## non-crystalline ZrF4, reaction Zr* + 4 F* + 2 SiCl4(g) → Zr vacancy + ZrF2Cl2(g) + 2 SiFCl3(g) at a top Zr atom (originally bonded to 6 F), 1.39 nm^2 surface supercell
ωB97M-V//r²SCAN+rVV10 results
remark: r2SCAN+rVV10 missed its lab check on which materials etch; one site of one small amorphous model
overall reaction energy per atom removed: 2.37 eV

## dissociative (e,2e) reaction of gas-phase GaClBr leading to neutral GaCl and the Br⁺ ion
B2GP-PLYP-D3(BJ)//ωB97X-D3(BJ) results
remark: not checked against measurements
thermochemical threshold energy at 0 K: 13.18 eV

## 4H-carborundum, Co-on-Si substitution (Co_Si), h configuration on the Si sublattice, M(q = +1) = 0 μ_B, M(q = 0) = 1 μ_B
HSE06 hybrid DFT results
remark: a lower electronic state was found; such barriers missed their lab check, and real ones can be far lower
Marcus capture barrier (electron capture at charge +1): 2.02 eV
classical capture barrier from the configuration-coordinate curves (hole capture at charge 0): 0.08 eV
Marcus capture barrier (hole capture at charge 0): 0.09 eV

## decomposition of surface-bound HCO to surface-bound CO and hydrogen adatom on Ir(211)
optB88-vdW//rev-vdW-DF2 results
remark: not checked against measurements
reaction energy (each species adsorbed separately): -1.09 eV